Simulation summary

1. monoclinic HfO2 (P21/c), interstitial C, net spin 0 μB at charge +4 and 1 μB at charge +3, in a metastable form at charge +3: hybrid DFT (HSE06) (remark: one charge is never the lowest (negative U); the host also self-traps holes; such barriers missed their lab check, and real ones can be far lower) classical capture barrier from the configuration-coordinate curves (hole capture at charge +3) 2.20 eV
2. gas-phase dissociative ionization e⁻ + Hf(NMe2)(OH)2 → Hf(OH)2⁺ + NMe2 + 2 e⁻: B2GP-PLYP-D3(BJ)//ωB97X-D3(BJ) (remark: not checked against measurements) thermochemical threshold energy at 0 K 10.39 eV
3. wurtzite GaN with 33.3% Gd on the cation sublattice, (0001) film at -2% biaxial strain, one quasi-random Ga32Gd16N48 cell: r²SCAN+rVV10 (remark: this method missed its lab check) optical permittivity perpendicular to c 6.24, optical permittivity along c 6.31
4. Rh(cod)Cp adsorbed on Rh(111), cod: 1,5-cyclooctadiene: optB88-vdW//rev-vdW-DF2 (remark: the same calculation in rev-vdW-DF2 missed its lab check) formation energy (against Rh(cod)Cp(g)) -1.51 eV, formation energy (against Rh(s), CH4(g) and H2(g)) 12.42 eV
5. gaseous InH2(NiPr2), name: (diisopropylamido)dihydridoindium: ωB97X-D3(BJ) In-H distance (center to ligand) 1.713 Å, In-N distance 2.011 Å, H-In-H angle 127 degrees, smallest H-In-N angle 113 degrees, largest H-In-N angle 120 degrees
6. restructured a-InGaZnO$_{4}$ with OH groups after adsorption of 5.2 HCl molecules per nm², removal of one surface atom as ZnCl2(g), 1.16 nm² cell: HSE06//r²SCAN+rVV10 (remark: not checked against measurements; a rebuilt layer, which a real surface needn't reach; an upper bound; one patch of a glass that a learned potential made) removal energy (at the easiest site found, with any ligands taken from the surface) 1.97 eV
7. amorphous oxide of Ga and Zn in the atomic ratio 1:1, O atom (bonded to 3 Ga; to 4 Ga without the defect; 3.62 Å from the defect) at interstitial H (charge -1; as a hydroxyl; nearest metals Ga at 2.3 Å, Zn at 2.5 Å, Zn at 2.8 Å, Zn at 2.9 Å and Zn at 3.0 Å): DFT (r2SCAN) (remark: not checked against measurements; a learned potential made the glass; metals trap two of the electrons, and in HSE06 such forms are almost never as stable as charge +1; includes a lasting rearrangement of the glass; without the cell's charged background, about 0.2 eV higher per unit of positive charge; with the core hole its sign may differ) initial-state O 1s binding-energy shift (relative to its element's mean in the defect-free film) 0.60 eV, initial-state O 1s binding-energy shift (relative to the same atom without the defect) 0.10 eV
8. gas-phase dissociative electron attachment e⁻ + Nb(O)Me → NbO + CH3⁻: PBE0-D3(BJ)//ωB97X-D3(BJ) (remark: not checked against measurements) thermochemical threshold energy at 0 K 2.57 eV
9. hydroxylated alpha-Al$_{2}$O$_{3}$ (0001) surface with 15.3 bridging OH groups per square nanometre, reaction O-SiMe2(NMe2)* + H2O → O-SiMe2(OH)* + HNMe2 (co-reactant's ligand exchange; following O-H* + SiMe2(NMe2)2 → O-SiMe2(NMe2)* + HNMe2; the grafted Si is bonded to one O of the surface), 1.37 nm² cell: RPBE//r²SCAN+rVV10 (remark: not checked against measurements) adsorption energy before reaction (negative if bound) -0.24 eV, reaction energy (from the separated reactants to the separated products) -0.72 eV, reaction energy (from the separated reactants to the separated products, at the best site found) -0.93 eV, reaction energy (from the separated reactants to the adsorbed products, before desorption) -0.63 eV, desorption energy of the gaseous product -0.09 eV
10. low quartz (SiO$_{2}$), Zr-O pair (Zr$_\text{Si}$–O$_\text{i}$), charge 0, atom: Zr with 5 O at 1.94 to 2.17 Å, part of the defect: DFT (r2SCAN) Bader charge of Zr (ground state) 2.62 e
11. pristine iridium (111) substrate, surface Ir atom (bonded to 9 Ir, and to Cl and Si of the adsorbate; 0.1 Å above the adsorbate-free surface's top heavy atom) beside reacted Si2Cl6 (split into Cl2Si (on Ir), Cl3Si (on Ir) and Cl (on Ir)), coverage 0.98 per nm²: RPBE ΔSCF on r²SCAN+rVV10 geometries (remark: its lab check passed, but had no case like this; other products may be lower) core-level Ir 4f7/2 binding energy (from the Fermi level, calibrated to one measured line) 60.47 eV, core-level Ir 4f7/2 binding-energy shift (relative to the substrate's own line) -0.34 eV
12. Ge–Ge bond scission by HF$_{2}$⁻ in water for the germanium model cluster GeH(GeH$_{3}$)F–GeH$_{3}$, 3 further explicit waters, etchant at 1 mol/L, associative path: ωB97M-V/SMD//B3LYP-D4 (remark: this method missed its lab check) Gibbs energy of the reactant complex relative to the separated reactants (25 °C) 29.5 kJ/mol, Gibbs energy of the first intermediate relative to the separated reactants (adduct, 25 °C) 20.0 kJ/mol, Gibbs energy of the second intermediate relative to the separated reactants (with the bond broken and a new group on the center, 25 °C) 120.4 kJ/mol, Gibbs energy of the third transition state relative to the separated reactants (2 H transfers, 25 °C) 137.5 kJ/mol, Gibbs energy of the product complex relative to the separated reactants (25 °C) -1.4 kJ/mol
13. CaF2 (Fm-3m), Sn on Ca's site, with the pure elements as reservoirs: hybrid DFT (HSE06) (remark: not checked against measurements) formation energy with Fermi level in mid gap 6.01 eV, most stable charge with Fermi level in mid gap 0.00 e, formation energy with Fermi level at valence band top (charge +2) -2.77 eV, formation energy with Fermi level at valence band top (charge 0) 6.01 eV, formation energy with Fermi level at valence band top (charge -2) 22.63 eV, formation energy with Fermi level at valence band top (charge -3) 31.11 eV
14. hydrogen-passivated Si(100)-2×1 surface with a single H on every dimer atom, F atom (bonded to Si of the surface; one of 2 alike) of reacted XeF2 (split into Xe (with no bond to the surface) and 2 × F (on Si)), coverage 0.85 per nm²: HSE06 ΔSCF on r²SCAN+rVV10 geometries (remark: its lab check passed, but had no case like this; other products may be lower) core-level F 1s binding energy (from the vacuum level of the adsorbate-free surface, calibrated to one measured line) 690.16 eV
15. gas-phase reaction MoCpEt(CO)3 + NH3 → MoCp(NH2)(CO)3 + C2H6: transition-state theory on r²SCAN-D4//PBE0-D3(BJ) (remark: not checked against measurements; the barrier from the reactants' complex may be much higher) log10 of the rate per molecule in s⁻¹ under 100 Pa of the co-reactant (200 °C) -20.0, log10 of the rate per molecule in s⁻¹ under 100 Pa of the co-reactant (300 °C) -15.9, log10 of the rate per molecule in s⁻¹ under 100 Pa of the co-reactant (400 °C) -13.1
16. gaseous MoH3, name: molybdenum trihydride: ωB97X-D3(BJ) zero-point energy 0.456 eV
17. gas-phase dissociative ionization e⁻ + Zr(NMe2)2(OH)2 → Zr(NMe2)2(OH) + OH⁺ + 2 e⁻: r²SCAN-D4//ωB97X-D3(BJ) (remark: not checked against measurements) thermochemical threshold energy at 0 K 18.23 eV
18. the gas-phase dissociative ionization e⁻ + HfCp(NMe2) → Hf(NMe2)⁺ + Cp + 2 e⁻: PBE0-D3(BJ)//ωB97X-D3(BJ) (remark: not checked against measurements) thermochemical threshold energy at 0 K 10.06 eV
19. hexagonal La2O3 (P-3m1), Zn on La's site, net spin 2 μB at charge +1 and 1 μB at charge 0: DD-r²SCAN (remark: the same atoms are lower as another defect; from an extrapolated curve; such values missed their lab check) relaxation energy (charge +1, from the geometry of charge 0) 1.06 eV, Huang Rhys factor (charge +1, from the geometry of charge 0) 39
20. alpha-Si$_{3}$N$_{4}$ (P31c), La substituting for Si, on the 6c site with 4 N neighbours at a mean 1.74 Å, in the growth that favours it most, with chemical potentials relative to the elements of -3.27 eV for La and -1.6 eV for Si: r²SCAN with HSE06 band edges + a polaron self-interaction correction (remark: not converged with the cell's size; not checked against measurements) formation energy with Fermi level at valence band top (charge 0) 4.94 eV
21. gas-phase ion-pair dissociation e⁻ + MnO$_{3}$Cl → MnO$_{3}$⁺ (rearranged) + Cl⁻ + e⁻: r²SCAN-D4//ωB97X-D3(BJ) (remark: not checked against measurements; the double hybrid and the other functionals disagree) thermochemical threshold energy at 0 K 10.62 eV
22. free-standing (111) slab of monoclinic (P21/c) ZrO$_{2}$ with 5 cation layers, with 2 × (O replaced by 2 F) on each face per 49 Å² cell: r²SCAN+rVV10 (remark: not checked against measurements) mean bond length of F bound to 1 cation (at the surface) 1.91 Å, mean Bader charge of F bound to 1 cation (at the surface) -0.69 e, mean bond length of F bound to 2 cations (at the surface) 2.14 Å, mean Bader charge of F bound to 2 cations (at the surface) -0.76 e, mean bond length of O bound to 3 cations (at the surface) 2.13 Å, mean Bader charge of O bound to 3 cations (at the surface) -1.30 e
23. strontium gold silicide SrAu$_{2}$Si$_{2}$ (I4/mmm), r2SCAN structure: DFT-PBEsol mean Fermi velocity 8.90 ×10⁵ m/s
24. gas-phase reaction GeH3(iBu) → GeH4 + Me2C=CH2: ωB97M-V//PBE0-D3(BJ) (remark: not checked against measurements) activation enthalpy at 298 K (one step) 367.5 kJ/mol, Gibbs energy of activation at 298 K and 1 bar (one step) 370 kJ/mol, Gibbs energy of activation at 500 K and 1 bar (one step) 371 kJ/mol, Gibbs energy of activation at 700 K and 1 bar (one step) 371 kJ/mol